First-principles data

C4H12Cl4N2Pt (space group Cmce) was studied in r²SCAN+rVV10, where its cohesive energy with SOC equals 3.86 eV per atom.
Within r2SCAN, CuHfS4Y (space group Imma) is found to have a cohesive energy with SOC of 5.35 eV per atom.
Cl6PtZn (space group C2) was studied in r²SCAN+rVV10, where its cohesive energy with SOC equals 2.86 eV per atom.
Within r2SCAN, K2O12TiW3 (space group R-3m) is found to have a cohesive energy with SOC of 6.02 eV per atom.
Within r2SCAN, CrO12W3 (space group P1) is found to have a cohesive energy with SOC of 5.86 eV per atom.
CoIrMn2Si2Ti2 (space group P-4m2) was studied in r2SCAN, where its cohesive energy with SOC equals 5.13 eV per atom.
Within r2SCAN, HfLaO11Ta3 (space group C2) is found to have a cohesive energy with SOC of 7.39 eV per atom.
HfMn2W (space group Fm-3m) was studied in r2SCAN, where its cohesive energy with SOC equals 4.97 eV per atom.
RbPt(PO4)2 (space group P-3) was studied in r2SCAN, where its cohesive energy with SOC equals 4.75 eV per atom.
Within r2SCAN, ZnHfF6 (space group R-3) is found to have a cohesive energy with SOC of 5.10 eV per atom.
Ca2IrLi3O6 (space group C2/m) was studied in r2SCAN, where its cohesive energy with SOC equals 4.84 eV per atom.
NaS3Ta (space group C2/c) was studied in r2SCAN, where its cohesive energy with SOC equals 4.68 eV per atom.
Ca2HfS4 (space group Pbam) was studied in r2SCAN, where its cohesive energy with SOC equals 5.29 eV per atom.
K2La2IrO7 (space group R-3c) was studied in r2SCAN, where its cohesive energy with SOC equals 5.32 eV per atom.
C7H8Cl2Pt (space group C2/c) was studied in r²SCAN+rVV10, where its cohesive energy with SOC equals 4.58 eV per atom.
tantalum pentoxide (space group Cm) was studied in r2SCAN, where its cohesive energy with SOC equals 7.21 eV per atom. In experiments on Ta2O5 (rhombic), the cohesive energy is 7.1745 eV per atom (0 K).
C26H26Cl4P2W (space group P-1) was studied in r²SCAN+rVV10, where its cohesive energy with SOC equals 4.90 eV per atom.
Within r2SCAN, lithium tantalate (space group Pnma) is found to have a cohesive energy with SOC of 6.44 eV per atom.
Within r2SCAN, F13Hf2Li5 (space group C2/m) is found to have a cohesive energy with SOC of 5.16 eV per atom.
Within r2SCAN, H8Rb3Ta (space group C2/c) is found to have a cohesive energy with SOC of 2.64 eV per atom.
CaO11P2Ta2 (space group C2/c) was studied in r2SCAN, where its cohesive energy with SOC equals 6.40 eV per atom.
Within r2SCAN, ClLuO4W (space group C2/m) is found to have a cohesive energy with SOC of 6.27 eV per atom.
Within r2SCAN, Li2TaNbS4 (space group P-6m2) is found to have a cohesive energy with SOC of 5.07 eV per atom.
NiPtV (space group Pmmm) was studied in r2SCAN, where its cohesive energy with SOC equals 5.22 eV per atom.